Task: estimate the transition-state theory on CCSD(T)//PBE0-D3(BJ) result for the gas-phase reaction SiMe3(NHiPr) → SiMe3(NH2) + propene (remark: not checked against measurements).
Answer: log10 of the high-pressure-limit rate constant in s⁻¹ at 200 °C -19.2, log10 of the high-pressure-limit rate constant in s⁻¹ at 300 °C -13.6 and log10 of the high-pressure-limit rate constant in s⁻¹ at 400 °C -9.6

Q: What does transition-state theory on ωB97M-V//PBE0-D3(BJ) give for the gas-phase reaction W(OMe)5 → WH(OMe)4 + HCHO (remark: not checked against measurements; the functionals disagree widely)?
A: The log10 of the high-pressure-limit rate constant in s⁻¹ at 200 °C is -10.5, the log10 of the high-pressure-limit rate constant in s⁻¹ at 300 °C is -6.4 and the log10 of the high-pressure-limit rate constant in s⁻¹ at 400 °C is -3.5.

Q: What does transition-state theory on CCSD(T)//PBE0-D3(BJ) give for the gas-phase reaction SnCl3(NHMe) → SnHCl3 + HN=CH2 (remark: not checked against measurements)?
A: The log10 of the high-pressure-limit rate constant in s⁻¹ at 200 °C is -16.3, the log10 of the high-pressure-limit rate constant in s⁻¹ at 300 °C is -11.2 and the log10 of the high-pressure-limit rate constant in s⁻¹ at 400 °C is -7.6.

Task: estimate the transition-state theory on r2SCAN-D4//PBE0-D3(BJ) result for the gas-phase reaction SnCl3(NEt2) → SnHCl3 + EtN=CHMe (remark: not checked against measurements).
Answer: log10 of the high-pressure-limit rate constant in s⁻¹ at 200 °C -9.4, log10 of the high-pressure-limit rate constant in s⁻¹ at 300 °C -5.4 and log10 of the high-pressure-limit rate constant in s⁻¹ at 400 °C -2.6

Q: What does transition-state theory on r2SCAN-D4//PBE0-D3(BJ) give for the gas-phase reaction La(NEt2)3 → LaH(NEt2)2 + EtN=CHMe (remark: not checked against measurements; the saddle lies below the separated products)?
A: The log10 of the high-pressure-limit rate constant in s⁻¹ at 200 °C is 1.0, the log10 of the high-pressure-limit rate constant in s⁻¹ at 300 °C is 4.4 and the log10 of the high-pressure-limit rate constant in s⁻¹ at 400 °C is 6.0.

Q: What does transition-state theory on r2SCAN-D4//PBE0-D3(BJ) give for the gas-phase reaction AlCl2(OEt) → AlHCl2 + MeCHO (remark: not checked against measurements; the saddle lies below the separated products)?
A: The log10 of the high-pressure-limit rate constant in s⁻¹ at 200 °C is -3.1, the log10 of the high-pressure-limit rate constant in s⁻¹ at 300 °C is 0.7 and the log10 of the high-pressure-limit rate constant in s⁻¹ at 400 °C is 2.6.

Q: What does transition-state theory on r2SCAN-D4//PBE0-D3(BJ) give for the gas-phase reaction GaH2(NHtBu) → GaH2(NH2) + Me2C=CH2 (remark: not checked against measurements)?
A: The log10 of the high-pressure-limit rate constant in s⁻¹ at 200 °C is -18.5, the log10 of the high-pressure-limit rate constant in s⁻¹ at 300 °C is -12.8 and the log10 of the high-pressure-limit rate constant in s⁻¹ at 400 °C is -8.9.

Q: What does transition-state theory on PBE0-D3(BJ) give for the gas-phase reaction HfCl3(StBu) → HfCl3(SH) + Me2C=CH2 (remark: not checked against measurements)?
A: The log10 of the high-pressure-limit rate constant in s⁻¹ at 200 °C is -3.5, the log10 of the high-pressure-limit rate constant in s⁻¹ at 300 °C is -0.4 and the log10 of the high-pressure-limit rate constant in s⁻¹ at 400 °C is 1.8.

Task: estimate the transition-state theory on PBE0-D3(BJ) result for the gas-phase reaction BMe2(NMe2) → BHMe2 + MeN=CH2 (remark: not checked against measurements).
Answer: log10 of the high-pressure-limit rate constant in s⁻¹ at 200 °C -14.6, log10 of the high-pressure-limit rate constant in s⁻¹ at 300 °C -9.7 and log10 of the high-pressure-limit rate constant in s⁻¹ at 400 °C -6.2

Task: estimate the transition-state theory on ωB97M-V//PBE0-D3(BJ) result for the gas-phase reaction InH2(NCO) → InH + HNCO (remark: not checked against measurements).
Answer: log10 of the high-pressure-limit rate constant in s⁻¹ at 200 °C -9.7, log10 of the high-pressure-limit rate constant in s⁻¹ at 300 °C -5.6 and log10 of the high-pressure-limit rate constant in s⁻¹ at 400 °C -2.7

Q: What does transition-state theory on r2SCAN-D4//PBE0-D3(BJ) give for the gas-phase reaction NiHI → Ni + HI (remark: not checked against measurements; the saddle lies below the separated products; spin-orbit coupling is treated only roughly; a ground state's spin is unsure; the program warned about an electronic state)?
A: The log10 of the high-pressure-limit rate constant in s⁻¹ at 200 °C is -10.4, the log10 of the high-pressure-limit rate constant in s⁻¹ at 300 °C is -6.0 and the log10 of the high-pressure-limit rate constant in s⁻¹ at 400 °C is -3.0.

Q: What does transition-state theory on CCSD(T)//PBE0-D3(BJ) give for the gas-phase reaction Ti(NEt2)(OMe)3 → TiH(OMe)3 + EtN=CHMe (remark: not checked against measurements)?
A: The log10 of the high-pressure-limit rate constant in s⁻¹ at 200 °C is -7.3, the log10 of the high-pressure-limit rate constant in s⁻¹ at 300 °C is -3.7 and the log10 of the high-pressure-limit rate constant in s⁻¹ at 400 °C is -1.2.

Task: estimate the transition-state theory on r2SCAN-D4//PBE0-D3(BJ) result for the gas-phase reaction VO(NMe2)3 → V(O)H(NMe2)2 + MeN=CH2 (remark: not checked against measurements).
Answer: log10 of the high-pressure-limit rate constant in s⁻¹ at 200 °C -9.8, log10 of the high-pressure-limit rate constant in s⁻¹ at 300 °C -5.8 and log10 of the high-pressure-limit rate constant in s⁻¹ at 400 °C -2.9

Q: What does transition-state theory on PBE0-D3(BJ)//ωB97M-V give for the gas-phase reaction Ta(NEt)Et3 → Ta(NEt)HEt2 + C2H4 (remark: not checked against measurements; the saddle lies below the separated products)?
A: The log10 of the high-pressure-limit rate constant in s⁻¹ at 200 °C is -2.3, the log10 of the high-pressure-limit rate constant in s⁻¹ at 300 °C is 0.2 and the log10 of the high-pressure-limit rate constant in s⁻¹ at 400 °C is 2.0.

Q: What does transition-state theory on ωB97M-V//PBE0-D3(BJ) give for the gas-phase reaction Ba(NMe2)2 → BaH(NMe2) + MeN=CH2 (remark: not checked against measurements; the saddle lies below the separated products)?
A: The log10 of the high-pressure-limit rate constant in s⁻¹ at 200 °C is 0.6, the log10 of the high-pressure-limit rate constant in s⁻¹ at 300 °C is 3.9 and the log10 of the high-pressure-limit rate constant in s⁻¹ at 400 °C is 5.8.

Q: What does transition-state theory on PBE0-D3(BJ) give for the gas-phase reaction SnH3(OtBu) → SnH2 + tBuOH (remark: not checked against measurements)?
A: The log10 of the high-pressure-limit rate constant in s⁻¹ at 200 °C is -7.3, the log10 of the high-pressure-limit rate constant in s⁻¹ at 300 °C is -3.7 and the log10 of the high-pressure-limit rate constant in s⁻¹ at 400 °C is -1.1.